ZrTi3Cr2Mn3Fe3 [P3m1], (01-12) surface / r2SCAN / surface formation energy 2.41 J/m2
MgZr(SO4)3 [R3c] / r2SCAN / net magnetic moment μ 0.00 Bohr magnetons per atom
CoNi3Ge2 [P-3m1] / r2SCAN / crystallographic density Dx 9.09 g/cc / signed distance to the hull of all other phases (positive above) 61 meV per atom / cohesive energy Ec 4.57 eV/atom / DOS at EF 0.45 per eV per atom
ReTeS(311) surface [F-43m] / r2SCAN+rVV10 (remark: may be polar) / surface formation energy 1.00 J/m2
Mg3MoN4 [P-1] / r2SCAN / ΔHf -0.90 eV/atom
ThTaN3 [Pnma] / B3LYP / ΔHf -1.60 eV/atom
Te2SeO9 [P-3c1] / diffusion Monte Carlo on cohesion (with LDA's fixed nodes) / DMC cohesive energy 3.10 eV/atom
Fe2ZnAl3 [I4122] / r2SCAN / bulk modulus B0 99 GPa